formula; symmetry; case; functional; result
WCu4; I4/m; -; vdW-DF3-opt1; V/N 12.3 A^3/atom
In5GaAs2Sb4; C2; -; DFT-r2SCAN; formation energy from the elements -0.27 eV per atom
NaBaSeF; P4/nmm; -; DD-PBE0; calculated band gap 4.57 eV
K2PtSeS; C2/c; -; DFT-r2SCAN; "mass per unit volume 4.968 g/cm^3; average nearest-neighbor distance 2.751 angstrom; a-axis lattice constant 10.27 angstrom; unit-cell parameter b 7.277 angstrom; c-axis lattice parameter 7.377 angstrom; β (conventional cell) 111.3 degrees"
NiAgIn; F-43m; -; MS2; "density of states within about 0.2 eV of the Fermi energy 0.525 states/eV per atom; average electron speed at the Fermi level 7.567 10⁵ m/s"
ordered Mg0.5Hg0.5S; Pmn21; -; LDA+SOC; V/N 23.0 A^3/atom
Rh2In2Sn; P-3m1; +1.5% biaxial strain in the (0001) plane; DFT (LDA); density of states within about 0.2 eV of the Fermi energy 0.496 states/eV per atom
ScAgTe2; P3m1; -; HLE17; calculated minimum direct band gap 1.168 eV